DFT results

gaseous FeCl2(CO)3⁻, doublet, anion of: tricarbonyldichloroiron; ωB97X-D3(BJ); ZPE correction 0.735 eV
gaseous ZnCp⁻, singlet, anion of: (cyclopentadienyl)zinc; ωB97X-D3(BJ); ZPE correction 2.227 eV